First-principles data

In2SnTe2 (C2/m)
functional: r2SCAN+rVV10
interband ε2 at 3 eV: 16
interband ε2 at 5 eV: 5.3

La3RhZn (C2/m)
functional: r2SCAN
interband ε2 at 0.5 eV: 75
interband ε2 at 0.75 eV: 56
interband ε2 at 1 eV: 45
interband ε2 at 1.25 eV: 39
interband ε2 at 1.5 eV: 29
interband ε2 at 2 eV: 20

La4CoBiSb (Cmcm)
functional: r2SCAN+rVV10
interband ε2 at 0.5 eV: 41
interband ε2 at 0.75 eV: 24
interband ε2 at 1 eV: 20
interband ε2 at 1.25 eV: 15
interband ε2 at 1.5 eV: 14
interband ε2 at 2 eV: 12

BaSr3Ir (Cmcm)
functional: r2SCAN+rVV10
interband ε2 at 0.5 eV: 31
interband ε2 at 0.75 eV: 28
interband ε2 at 1 eV: 22
interband ε2 at 1.25 eV: 19
interband ε2 at 1.5 eV: 12
interband ε2 at 2 eV: 9.1

YCu2Zn4 (I4/mmm)
functional: r2SCAN
interband ε2 at 0.5 eV: 36
interband ε2 at 0.75 eV: 32
interband ε2 at 1 eV: 24
interband ε2 at 1.25 eV: 32
interband ε2 at 1.5 eV: 24
interband ε2 at 2 eV: 18

LaIrZn (Pnma)
functional: r2SCAN
interband ε2 at 0.5 eV: 65
interband ε2 at 0.75 eV: 46
interband ε2 at 1 eV: 39
interband ε2 at 1.25 eV: 27
interband ε2 at 1.5 eV: 21
interband ε2 at 2 eV: 24

Ba3Au2Sb2 (C2/m)
functional: r2SCAN+rVV10
interband ε2 at 0.5 eV: 16
interband ε2 at 0.75 eV: 7.4
interband ε2 at 1 eV: 10
interband ε2 at 1.25 eV: 9.7
interband ε2 at 1.5 eV: 9.2
interband ε2 at 2 eV: 8.0

Ca2Ag2Ge (C2/m)
functional: r2SCAN
interband ε2 at 0.5 eV: 61
interband ε2 at 0.75 eV: 33
interband ε2 at 1 eV: 18
interband ε2 at 1.25 eV: 18
interband ε2 at 1.5 eV: 13
interband ε2 at 2 eV: 13

CaAu4Ga2Sn (R-3m)
functional: r2SCAN
interband ε2 at 3 eV: 7.5
interband ε2 at 5 eV: 4.3

CuRuO3 (Im-3)
functional: r2SCAN+U
interband ε2 at 0.5 eV: 28
interband ε2 at 0.75 eV: 7.8
interband ε2 at 1 eV: 2.2
interband ε2 at 1.25 eV: 2.8
interband ε2 at 1.5 eV: 4.4
interband ε2 at 2 eV: 5.7

Zr2CoZn (P4/mmm)
functional: r2SCAN
interband ε2 at 3 eV: 16
interband ε2 at 5 eV: 8.8

SnIrS3 (P21/m)
functional: r2SCAN+rVV10
interband ε2 at 3 eV: 10
interband ε2 at 5 eV: 9.5

Ca2Au3GaAl4 (P-4m2)
functional: r2SCAN
interband ε2 at 0.5 eV: 79
interband ε2 at 0.75 eV: 34
interband ε2 at 1 eV: 31
interband ε2 at 1.25 eV: 20
interband ε2 at 1.5 eV: 15
interband ε2 at 2 eV: 17

ordered Mg2RuGe0.5Si0.5 (P-6m2)
functional: r2SCAN
interband ε2 at 3 eV: 8.6
interband ε2 at 5 eV: 7.8

ordered ScPd2Ga0.5Al0.5 (P-3m1)
functional: r2SCAN
interband ε2 at 0.5 eV: 92
interband ε2 at 0.75 eV: 33
interband ε2 at 1 eV: 20
interband ε2 at 1.25 eV: 17
interband ε2 at 1.5 eV: 11
interband ε2 at 2 eV: 7.2

Ta2NiS5 (Cmcm)
functional: r2SCAN+rVV10
interband ε2 at 3 eV: 8.6
interband ε2 at 5 eV: 5.8